MgZr4Ag (No. 123) was studied in r²SCAN, where its resistivity ρ at 300 K equals 53.7 μΩ cm. HfNb2C2 (No. 166) was studied in PBEsol, where its resistivity ρ at 300 K equals 20.0 μΩ cm. TiAlTa2C4 (No. 10) was studied in PBEsol, where its resistivity ρ at 300 K equals 16.5 μΩ cm. Within PBEsol, NbPtCu (No. 187) is found to have a resistivity ρ at 300 K of 21.7 μΩ cm. CaNiZn4 (No. 187) (lattice fixed to that of CaNiCu4) was studied in PBEsol, where its resistivity ρ at 300 K equals 12.5 μΩ cm. Within PBEsol, LaScNi2Ga2 (No. 164) is found to have a resistivity ρ at 300 K of 56.2 μΩ cm. Within PBEsol, YCuSn (P4/nmm) is found to have a resistivity ρ at 300 K of 27.4 μΩ cm. Hf4InGaN2 (No. 187) was studied in r²SCAN, where its resistivity ρ at 300 K equals 27.8 μΩ cm. Within r²SCAN, Ag2Al (No. 189) is found to have a resistivity ρ at 300 K of 7.2 μΩ cm. Measurements on Ag2Al (P63/mmc) find a resistivity of 29.7 μΩ cm (298 K). TaMoZn4 (No. 216) was studied in PBEsol, where its resistivity ρ at 300 K equals 34.7 μΩ cm. ZrTi2CuO (No. 140) was studied in PBEsol, where its resistivity ρ at 300 K equals 68.7 μΩ cm. Within PBEsol, β-niobium hemicarbide is found to have a resistivity ρ at 300 K of 34.3 μΩ cm. In the lab, Nb2C (hcp, P63/mmc) shows a resistivity of 65 μΩ cm (298 K). Within PBEsol, AuZnIn (No. 216) is found to have a resistivity ρ at 300 K of 7.3 μΩ cm. Ti3TaZn2 (No. 164) (lattice fixed to that of Ti3TaSn2) was studied in PBEsol (remark: doubtful), where its resistivity ρ at 300 K equals 167.7 μΩ cm. Within r²SCAN, ordered Pd2Ge0.5Si0.5 (No. 99) is found to have a resistivity ρ at 300 K of 27.2 μΩ cm. SrCuSn3 (No. 107) (lattice fixed to that of SrCuGe3) was studied in r²SCAN, where its resistivity ρ at 300 K equals 12.4 μΩ cm.